With OFR2, we obtain for Pd5Sn in C2/m (+3% biaxial strain in the (010) plane, other dimensions held) an electronic DOS in a window of about ±0.2 eV centered on the Fermi energy of 0.778 states/eV per atom.
Calculations on AgRhS2 in P-3m1 with SG4 (remark: without LO-TO splitting) yield a top zone-centre optical mode of 302 cm^-1.
Calculations on HfW3 in P4/mmm (on the lattice of HfNb3) with optB88-vdW yield a calculated bandgap energy of 0.00 eV.
With GGA-PBEsol, we obtain for tetragonal VIr2Rh in P4/mmm (ε_biax = +1% in the (110) plane) (remark: without LO-TO splitting) a top zone-centre optical mode of 215 cm^-1.